DFT results

HSE06 on r²SCAN+rVV10 geometries predicts that ML NbOBr2 (structure type: NbOI2) (at +2% strain along the halogen-bridged axis with the other axis held, uniform polarization reversal at fixed lattice) (remark: not checked against measurements; not at this method's own saddle) has a ΔEsw of 33.61 meV per 8-atom cell.